First-principles data

Task: estimate the GGA-PBE result for HfZrCN (No. 123).
Answer: D(E) averaged from about 0.2 eV below to about 0.2 eV above EF 0.231 states/eV per atom, mean carrier speed at the Fermi energy 8.595 10⁵ m/s, Voigt–Reuss–Hill shear modulus 189.7 GPa, VRH Young's modulus 455.4 GPa, C11 500.9 GPa and C12 148.4 GPa

Q: What does GGA-PBE give for SrZn2Ge2 (No. 139) (at 1 GPa)?
A: The D(E) averaged from about 0.2 eV below to about 0.2 eV above EF is 0.236 states/eV per atom.

Q: What does GGA-PBEsol give for AlBNSb (No. 25) (on the lattice of AlBNAs)?
A: The D(E) averaged from about 0.2 eV below to about 0.2 eV above EF is 0.199 states/eV per atom and the mean carrier speed at the Fermi energy is 7.999 10⁵ m/s.

Task: estimate the WC result for platinum silicide (No. 198).
Answer: D(E) averaged from about 0.2 eV below to about 0.2 eV above EF 0.220 states/eV per atom